Simulation summary

PBEsol run on B1 strontium monotelluride finished: static dielectric constant = 11.5
PBEsol run on hexagonal PtSn, Co_Sn, substitution level 1/16 finished: density of states within about 0.4 eV of the Fermi level = 0.463 states/eV per atom, spin polarisation near the Fermi level = -20.83 %, net spin moment of the cell = 2.141 μB, largest spin moment on one atom = 2.023 μB
HSE06 run on cubic pyrochlore calcium pyroniobate, Cr_Nb, substitution level 1/8 (remark: doubtful: the run may have ended in a false, metastable or unconverged electronic or spin state) finished: substitution energy = 5.39 eV
r2SCAN run on Al2B3As3Sb2 (Imm2), (010) surface, 3.7 Å film finished: mean distance to the nearest neighbour = 2.218 Å, distance between the film's outermost nuclei = 3.511 Å, shortest distance between two atoms = 1.995 Å
SOGGA run on rock-salt scandium monosulphide (Fm-3m) finished: density of states within about 0.4 eV of the Fermi level = 0.519 states/eV per atom
LDA run on PbN3Cl (P21/m), neutral V_N (site 1 of 3), supercell size: 40 atoms, reference: pure elements (remark: doubtful: it includes the strain energy of another functional's geometry) finished: formation energy = 0.86 eV
r²SCAN+SOC run on CaPd4In2Sn (R-3m) finished: density of states within about 0.4 eV of the Fermi level = 0.332 states/eV per atom
r2SCAN run on ZrV3N4 (Pm-3m) finished: density of states within about 0.4 eV of the Fermi level = 0.833 states/eV per atom
LAK run on Rh2SnPb3 (Fmm2) finished: density of states within about 0.4 eV of the Fermi level = 0.497 states/eV per atom
r2SCAN run on BaPt2GeBi (P21/m), (010) surface, 9.3-Å-thick slab finished: theoretical band gap = 0.00 eV
GW (G0W0@PBEsol) run on CaPb2SnTe4 (P2/m), neutral V_Te (next to 1 Ca, 3 Pb and 2 Sn), supercell of 32 atoms finished: theoretical widest gap near the Fermi level = 0.915 eV, theoretical gap between filled and empty levels = 0.915 eV
mBEEF run on LaScNiS3 (P21/m), neutral V_S (6-fold site), supercell size: 24 atoms, reference: pure elements (remark: doubtful: it includes the strain energy of another functional's geometry) finished: formation energy = 3.93 eV
r2SCAN run on TiCo4Al5 (P4/mmm), neutral Ti-on-Co antisite (site 2 of 2), 40-atom cell, from the pure elements (remark: doubtful: it includes the strain energy of another functional's geometry) finished: formation energy = 2.19 eV
HSE06 run on TaNb7 (I4/mmm), (100) surface, 9.2 Å film finished: theoretical band gap = 0.00 eV
DD-r²SCANH+SOC run on Al7PAs6 (Cm) finished: theoretical widest gap near the Fermi level = 2.305 eV, theoretical gap between filled and empty levels = 2.305 eV
v2-sregTM run on YCoSb2 (P4/nmm), (100) surface, 8.5 Å film finished: work function = 3.99 eV
r2SCAN run on CrPd2O6, neutral V_O (next to 1 Cr and 2 Pd) in a sheet, supercell of 27 atoms finished: height between the outermost atoms = 2.107 Å, mean outward shift of the defect site's first shell of neighbours = 0.036 Å, largest shift of a host atom = 0.320 Å
HSEsol run on NiIn3 (P42/mnm), (100) surface, 10.1-Å-thick slab (remark: doubtful: it includes the strain energy of another functional's geometry) finished: surface energy = 0.93 J/m2
r2SCAN run on HfNb3WC5 (R3m) finished: density of states within about 0.4 eV of the Fermi level = 0.310 states/eV per atom
HSE06 run on Na2PtS2 (Immm), (010) surface, 9.9-Å-thick slab finished: theoretical smallest direct gap = 1.458 eV
PBEsol run on Ru5AuGa6 (Immm), (001) surface, 6.4-Å-thick slab finished: theoretical band gap = 0.00 eV
MACE-MPA-0 (machine-learned potential) run on K6O2Se (P-31m) finished: lowest optical phonon at the zone centre (negative if imaginary) = 38.33 cm⁻¹
MACE-MPA-0 (machine-learned potential) run on HgZn2Se2Te (P3m1), (11-20) surface, 6.3-Å-thick slab finished: surface energy = 0.18 J/m2
HSE06 run on CdNiC2O6 (R-3), Co_Ni, substitution level 1/7 finished: theoretical widest gap near the Fermi level = 4.921 eV, theoretical gap between filled and empty levels = 4.921 eV, net spin moment of the cell = 15 μB, largest spin moment on one atom = 2.717 μB
HSE06 run on Ca2SnTe3 (C2/m) finished: theoretical widest gap near the Fermi level = 1.589 eV, theoretical gap between filled and empty levels = 1.589 eV
r²SCAN+D3(BJ)-ATM run on Sr2AlNbO6 (Fm-3m), Mo substituting for Al, 1 in 4 finished: substitution energy = 4.37 eV
PBEsol+SOC run on Co2Ag (P-3m1), (10-10) surface, 6.8 Å film (remark: doubtful: it includes the strain energy of another functional's geometry) finished: surface energy = 1.51 J/m2
r²SCAN+rVV10 run on Pd2NiSb6 (P-31m), (11-20) surface, 13.2-Å-thick slab finished: work function = 4.73 eV
r2SCAN run on Ag3Ga2Al6 (R-3m), neutral Ga_i, supercell size: 44 atoms, reference: pure elements (remark: doubtful) finished: formation energy = 2.18 eV
r2SCAN run on Ba3Sr5Ti8O24 (P4/mmm), neutral Sr vacancy (site 4 of 4), 40-atom cell finished: mean outward shift of the defect site's first shell of neighbours = 0.077 Å, largest shift of a host atom = 0.084 Å
PET-OMat-S (machine-learned potential) run on FePd8CuNi (Cm) finished: transverse speed of sound in a polycrystal = 2.264 km/s, elastic Debye temperature = 310.4 K
LDA run on ScBi3Se6 (P21/m), (010) surface, 8.0-Å-thick slab finished: electron affinity = 4.68 eV